First-principles data

Al2Zn2Sm (I4/mmm, no. 139); SevenNet-l3i5 (machine-learned potential) (remark: not the ground state); V/N 19.0 Å³/atom
Pt5Mo(10-10) (P-62m, no. 189), film 8.3 angstroms in thickness; DFT-HSE06 (remark: doubtful: it includes the strain energy of another functional's geometry); surface formation energy 2.10 J/m2
TiSiO4 (I4_1md, no. 109); AM05 (remark: doubtful: it includes the strain energy of another functional's geometry); alloy formation enthalpy from the P42/mnm parent compounds TiO2 and SiO2 75.95 meV per atom
IrN2(001) (P2_1/c, no. 14), film 6.9 angstroms in thickness; DFT-r2SCAN (remark: doubtful); surface formation energy 0.28 J/m2
Hf6O (R-3, no. 148), point defect v(O)^0, supercell of 28 atoms; DFT-r2SCAN; density of states N(E) averaged over approximately EF ± 0.4 eV 0.578 states/eV per atom
Al2CuCr (P4/mmm, no. 123), point defect Cu(Al)^0, supercell of 32 atoms; DFT (LDA); density of states N(E) averaged over approximately EF ± 0.4 eV 0.557 states/eV per atom; spin polarization around the Fermi energy 7.68 %; net spin magnetization integrated over the cell 15.51 μ_B; max. atomic spin moment ms 2.208 μ_B
AuFeSb4 (P2_1/c, no. 14), point defect Pd(Au), 1 out of 4; DFT-r2SCAN; lattice constant a 6.417 Å; lattice parameter b 6.450 Å; lattice constant c 6.529 Å; avg. dopant–NN distance (6 neighbors) 2.780 Å; per-atom volume change ΔV/V0 -0.820 %
Al3Au7 (P6_3mc, no. 186), point defect Hg(Al), 1 out of 12; HSEsol; density of states N(E) averaged over approximately EF ± 0.4 eV 0.227 states/eV per atom
IrCo4Ag3 (P3m1), (11-20) surface, 6.7 Å film; r2SCAN+rVV10; total magnetic moment per atom 1.06 μ_B/atom
Rh2SrAs2 (P2_1/c, no. 14); DFT-r2SCAN; min. internuclear distance 2.389 Å
CuAg6(11-20) (R-3, no. 148), film 11.2 angstroms in thickness; HSE12; work function Φ 4.01 eV
Sc2Se3 (C2/c, no. 15), point defect Se(i)^0, supercell of 30 atoms; DD-r2SCANH; calculated largest Eg near the Fermi energy 1.519 eV; calculated E_LUMO − E_HOMO 1.519 eV; vs experimental value: undoped Sc2Se3 (Fddd): band gap = 2.13 eV